Computed values

We ran rev-vdW-DF2 on H2 adsorbed on Al/Ir-terminated IrAl(110) precovered with 8.8 CH3 per nm² (1.02 nm² cell) and found that its Bader charge on the adsorbate (net) is 0.00 e, its ΔΦ_ads is -0.01 eV and its harmonic ν_max of the adsorbate is 4280 cm⁻¹. We ran HSE06 on r2SCAN+rVV10 geometries on polar orthorhombic (Pca21) HfO2 with Ba on 6.25% of the cation sites and Ta on 12.5% of the cation sites (stress-free, one quasi-random Hf26Ta4Ba2O64 cell) (remark: not checked against measurements) and found that its calculated energy band gap (counting any defect levels) is 4.5 eV. We ran transition-state theory on r2SCAN+rVV10 on one adsorbed Ag atom on an Os(0001) substrate (remark: this method missed its lab check on barriers; only a scale, as the barrier is under 3 kT) and found that its surface-diffusion hop rate per path, lowest-barrier direction, 100 °C is 7.9e+10 s⁻¹, its surface-diffusion hop rate per path, lowest-barrier direction, 250 °C is 1.7e+11 s⁻¹ and its surface-diffusion hop rate per path, lowest-barrier direction, 400 °C is 2.6e+11 s⁻¹. We ran harmonic transition-state theory on RPBE//rev-vdW-DF2 on the reaction SiH3Cl* → SiH3* + Cl* on Si-terminated IrSi(011) (axes b < a < c) precovered with 4.4 PF3 per nm² (1.57 nm² cell) (remark: an adsorbed state may be short-lived; only an estimate, as no saddle converged) and found that its log10 of the site-normalized backward rate constant in s⁻¹ at unit coverages, 300 °C is 1.9. When the reaction Si-O + HBr → Si-Br + H-O of one molecule with one Si-O bond in Si28B6P4O75 model of BPSG with three B and two P for every 14 Si (at one 1.6 Å bond picked for a low product, with the attacked Si bonded to 4 O, and the leaving O to 1 B and 1 Si at an angle of 140° to the bond) is calculated with r2SCAN+rVV10 (remark: barely checked against measurements; the glass is a bond-switching model; probably about 0.2 eV too low, to judge by coupled cluster on molecules), the transition-state energy relative to the gas-phase molecule and pristine glass is 1.49 eV and the activation energy relative to the molecule's lowest-energy state next to the bond is 1.79 eV. We ran PBEsol on rescaled r2SCAN geometries on a freestanding 0.79 nm thick membrane with (001) surface orientation, made of tungsten nitride W2N (#141) (12 atomic layers, both faces W-terminated and cut 0.14 Å above the next N layer, 300 K, current along the more conductive in-plane <100> axis) (remark: not checked against measurements) and found that its ballistic-limit G/W is 7.95 G₀/nm, its specific ballistic conductance Gb/A is 0.788 ×10¹⁵ S/m², its ratio of ballistic conductance per cross-sectional area to that of the bulk is 0.859 and its conductivity normalised by its bulk value at the same constant τ is 0.916. We ran harmonic transition-state theory on optB88-vdW//rev-vdW-DF2 on the surface reaction Si2Cl6(a) → 2 SiCl3(a) on Si-terminated TaSi2 (10-12) precovered with 7.9 Cl per square nanometre (1.53 nm² cell) (remark: the same calculation in rev-vdW-DF2 missed its lab check on clean surfaces' barriers; the barrier may be too high, as the path starts above the reactants' lowest state; the surface itself rearranges; counts from the reactant's rearranged layer; the top may be too high, as its layer is in a higher form than the reactant's; may include a further rebuilding of the surface; DFT didn't follow the whole path; may be too fast, as any rise to the separated fragments isn't counted) and found that its log10 of the reactive sticking probability at 300 °C, assuming no blocking by the layer is -23.9. We ran r2SCAN+rVV10 on a C atom (bonded to 3 H and C; one of 3 alike) of intact adsorbed tBuOH on O-covered Ir(111) (0.25 ML, fcc sites, 2×2) (coverage 0.98 per nm²) and found that its bond distance R(C–H) is 1.09 Å, its d_C-C is 1.52 Å and its Δz above the uppermost heavy atom of the adsorbate-free surface is 2.6 Å. When Ge–O bond cleavage in Ge(OH)3-OSiH3 (a cluster model of SiGe oxide) by aqueous HF2⁻ (1 further explicit water, etchant at 1 mol/L, associative path) is calculated with r2SCAN-D4/SMD//B3LYP-D4 (remark: this method missed its lab check; with so few waters the barrier may be far off), the activation free energy at 25 °C (largest rise from the reactants or any earlier minimum) is 14.6 kJ mol⁻¹ and the decadic logarithm of the Eyring–Polanyi rate per bond in s⁻¹ at 25 °C with etchant at 1 mol dm⁻³ is 10.2. When randomly placed Cu atoms on Mo sites in Mo (Im-3m) (12.0 per 100 lattice sites) is calculated with DFT (PBEsol), the RMS atomic displacement from lattice sites is 0.06 Å and the max. principal strain vs. ideal crystal of equal volume, any cell, ±2 % points is 0.4 %. When gaseous LaH(NEtMe)2 (name: bis(ethylmethylamido)hydridolanthanum) is calculated with PBE0-D3(BJ)//ωB97X-D3(BJ) (remark: not checked against measurements), the vertical IP is 7.05 eV, the adiabatic ionisation potential (AIP) is 6.60 eV, the EA_v is 0.36 eV, the adiabatic electron affinity (AEA) is 0.46 eV and the vertical electron detachment energy of the anion is 0.63 eV. When the band of the Mo-O stretch of O bonded to Mo (one mode per cell) at the reacting site after the step O-H* + O-MoO2Cl* → (O)2MoO2* + HCl (earlier: MoO2Cl2 binds at O-H and loses Cl as HCl) on hydroxylated (-111) face of monoclinic-phase HfO2 with singly coordinated OH at 2.3 nm⁻² and bridging OH at 2.3 nm⁻² (1.3 nm² cell) is calculated with rev-vdW-DF2 (remark: not checked against measurements; other bonds also changed, which the equation doesn't show; the product may have lower forms), the infrared band strength per cell for out-of-plane polarisation is 130 km/mol.